| crystal | system | method | remark | result |
|---|---|---|---|---|
| vacant O site in amorphous Ga–Sn oxide (Ga:Sn = 1:1) | sample size 12 (sites that can act as electron traps), Fermi level at EC | hybrid DFT (HSE06) | a learned potential made the glass; not checked against measurements | share of sites whose stable charge is +2 58 %; share of sites whose stable charge is 0 42 % |
| oxygen vacancy in 5:1:3 amorphous In-Ga-Zn oxide (In:Ga:Zn cation ratio) | sample size 17 (sites that can act as electron traps), Fermi level at EC | HSE06 (relaxed in HSE06) | a learned potential made the glass; not checked against measurements | share of sites whose stable charge is +2 94 %; share of sites whose stable charge is 0 6 % |
| vacant O site in amorphous Ga–Zn oxide (Ga:Zn = 5:1) | sample size 32 (sites that can act as electron traps), Fermi level at EC | DFT (r2SCAN) | a learned potential made the glass; not checked against measurements | share of sites whose stable charge is +2 28 % |
| missing oxygen atom in the amorphous Ga2O3 network | sample size 31 (sites that can act as electron traps), Fermi level at EC | HSE06 (relaxed in HSE06) | a learned potential made the glass; not checked against measurements | share of sites whose stable charge is +2 6 % |